According to LDA, Cs4CuAg3O4 in Fmm2 has an energy relative to the composition-weighted average of CsAgO and CsCuO in their I4/mmm forms of -1.294 meV atom⁻¹.